Computed values

* V2CoMg (F-43m): PET-OMat-S (machine-learned potential) softest optical mode frequency at q = 0 (negative if unstable) 169.8 cm^-1
* C16H8N2 (P-1): rVV10 (remark: doubtful: the cell isn't fully relaxed) softest optical mode frequency at q = 0 (negative if unstable) 49.07 cm^-1
* Ga₄Cu₂YCa (Amm2, orthorhombic): PET-MAD-S 1.6 (machine-learned potential) softest optical mode frequency at q = 0 (negative if unstable) 88.24 cm^-1
* CdMg₃KP₃ (Pmm2, orthorhombic): DFT (r2SCAN) softest optical mode frequency at q = 0 (negative if unstable) 37.06 cm^-1
* HfWMn4 (P-3m1): MACE-MPA-0 (machine-learned potential) softest optical mode frequency at q = 0 (negative if unstable) 66.25 cm^-1
* W₄Ta₂C₃N₃ (P3m1, trigonal): DFT (PBEsol) softest optical mode frequency at q = 0 (negative if unstable) 69.57 cm^-1
* W₆TaHf₂ (C2/m, monoclinic): PET-OMat-S (machine-learned potential) softest optical mode frequency at q = 0 (negative if unstable) 106.7 cm^-1
* Zn₄CuLi₃Pd₄Ba₄ (R3m, rhombohedral): PET-OMat-S (machine-learned potential) softest optical mode frequency at q = 0 (negative if unstable) 41.86 cm^-1